Simulation summary

wurtzite zinc monoxide [P63mc], Ag–Mg defect pair (Ag_Zn–Mg_Zn), charge 0, spin 1/2, about C1 symmetry, nucleus: O with 3 Zn at 1.94 Å and 1 Ag at 2.29 Å, 2.29 Å from the atom with the most spin; HSE06; net p spin on the atom (in its PAW sphere): 0.051 electrons